Calculated properties

Cu<sub>2</sub>O(100) with 5.6 bridging OH/nm² (model of native copper oxide), H2 adsorbed on a full inhibitor layer of acetylacetone (enol) (bound by Hacac + OH* → C5H7O2* + H2O; 2.8 per nm²), lateral cell area: 1.43 nm²; r²SCAN+rVV10; shortest distance from the molecule's H to the surface's H 2.59 Å; net Bader charge of the adsorbed molecule 0.00 e
amorphous SiO<sub>2</sub> with 4.1 OH per 100 Å² of surface, Si2H6 adsorbed, lateral cell area: 1.45 nm²; r²SCAN+rVV10 (remark: one patch of a glass that a learned potential made; the slab has a lower form); shortest distance from the molecule's H to the surface's H 1.79 Å
bare W(110), H2 adsorbed on a full inhibitor layer of acetic acid (bound by AcOH → C2H3O2* + ½ H2; 7.4 per nm²), 1.48 nm² cell; r²SCAN+rVV10; shortest distance from the molecule's H to the surface's H 2.70 Å; net Bader charge of the adsorbed molecule 0.00 e
amorphous HfO2 with 6.7 OH per nm², carrying the product of MoF6 → MoF5* + F* (with one of the surface's O pulled off it and onto the Mo in the product's settled form), H2 adsorbed, 1.19 nm² cell; r²SCAN+rVV10 (remark: one patch of a glass that a learned potential made; the precursor's own reaction is doubtful); shortest distance from the molecule's H to the surface's H 2.22 Å; net Bader charge of the adsorbed molecule 0.00 e
β-Si3N4(0001) with 6.0 Si-H and 6.0 NH per nm², (dimethylamino)trimethylsilane adsorbed, 1.50 nm² cell; r²SCAN+rVV10; shortest distance from the molecule's H to the surface's H 2.09 Å; net Bader charge of the adsorbed molecule 0.00 e
H-passivated Si(100)-2×1 with each dimer atom bonded to one H, butanethiol adsorbed, lateral cell area: 1.18 nm²; r²SCAN+rVV10; shortest distance from the molecule's H to the surface's H 2.21 Å
OH-covered wurtzite CoO(0001) (5.7 bridging OH/nm²) as a model for the native oxide on Co, H2 adsorbed on a full inhibitor layer of acetic acid (bound by AcOH + OH* → C2H3O2* + H2O; 5.7 per nm²), lateral cell area: 1.40 nm²; r²SCAN+rVV10; shortest distance from the molecule's H to the surface's H 2.44 Å; net Bader charge of the adsorbed molecule 0.00 e
amorphous Al<sub>2</sub>O<sub>3</sub> (7.2 OH per nm²) with Mo(NMe2)4 chemisorbed at a surface O-H site as O-Mo(NMe2)3* after loss of one dimethylamine molecule, H2 adsorbed, lateral cell area: 1.11 nm²; r²SCAN+rVV10 (remark: its electronic state is in doubt; one patch of a glass that a learned potential made; the precursor's own reaction is doubtful; the slab has a lower form); shortest distance from the molecule's H to the surface's H 2.01 Å; net Bader charge of the adsorbed molecule 0.00 e
AlN(0001), with NH2 on three in four of the top Al atoms and NH3 on the rest, dimethylbis(methylcyclopentadienyl)hafnium adsorbed, 1.00 nm² cell; r²SCAN+rVV10 (remark: the polar slab has an unscreened field); shortest distance from the molecule's H to the surface's H 2.07 Å; net Bader charge of the adsorbed molecule 0.00 e
amorphous TiO<sub>2</sub> with 4.1 OH per 100 Å² of surface, bis(cyclopentadienyl)dihydridomolybdenum adsorbed, lateral cell area: 1.46 nm²; r²SCAN+rVV10 (remark: one patch of a glass that a learned potential made); shortest distance from the molecule's H to the surface's H 1.47 Å; elongation of the molecule's most stretched Mo-C bond on adsorption 3 %; net Bader charge of the adsorbed molecule 0.15 e